formula  symmetry  case  functional  energy of formation [eV per atom]  experiment
ThNi₃  Pmma  -  r2SCAN+rVV10  -0.36  -
FeNi₄Pt₄Au₂  R3̄m  -  r2SCAN  -0.05  -
Nb₃Ag  C2/m  -  r2SCAN  0.02  -
RbPrF4  Pnma  -  r2SCAN+rVV10  -4.01  -
copper disulphide (CuS₂)  Pa3̄  -  r2SCAN  -0.18  -
HfV2C2  R-3m  -  r2SCAN  -0.65  -
Cu₂CdGeO₄  I4̄2m  -  r2SCAN+rVV10  -1.09  -
MgHg2O2  R-3m  -  r2SCAN  -1.30  -
alpha-NaTiO(PO₄)  -  -  r2SCAN  -2.81  -
Na2Hf8C7O2  R-3m  -  r2SCAN+rVV10  -1.43  -
La2BiO2  P21/c  -  r2SCAN  -2.95  -
V₄AuC₃  P6₃/mmc  -  r2SCAN  -0.51  -
Ag2AlBO4  I-4  -  HSEsol  -1.81  -
Ge₅Se₄S  C2/m  -  HSEsol  -0.17  -
KYbP₂O₇·2H₂O  P2₁/c  -  r2SCAN  -2.18  -
Ba2MgH6  P-3m1  -  r2SCAN+rVV10  -0.58  -
AgPt2Se4  P2/m  -  r2SCAN  -0.37  -
orthorhombic LuFeO3  Pnma  -  r2SCAN+U  -2.84  -
ScTi₄N₆  Cmcm  -  r2SCAN  -1.85  -
ScCu₄P₂  P4₂/mnm  -  r2SCAN  -0.55  -
bixbyite Ti2O3  Ia-3  -  r2SCAN+U  -3.15  Ti2O3 (trigonal, R-3c): formation enthalpy = -1521 kJ/mol (298 K)
Sr₃P₂H₄  R3̄m  -  r2SCAN+rVV10  -0.79  -
La₂Tl  P6₃/mmc  nonmagnetic calculation  r2SCAN  -0.40  -
Ca₃Hf₂O₇  Cmc2₁  -  r2SCAN  -3.56  -
Ta3S4  P-3m1  -  r2SCAN+rVV10  -1.12  -
BeSi₄O₉  Cc  -  HSE06  -2.89  -
Cd₄ZnO₅  R3m  -  r2SCAN  -1.22  -
Li3IrH6  Im-3m  -  r2SCAN  -0.49  -
K₂Mo₆Se₃S₃  P3̄  -  r2SCAN+rVV10  -0.88  -
CaAu₄ZnIn  I4̄m2  -  r2SCAN  -0.49  -
Sc2CO  Fd-3m  -  r2SCAN  -2.11  -
NaSr3CdAsS3  R3m  -  r2SCAN  -1.77  -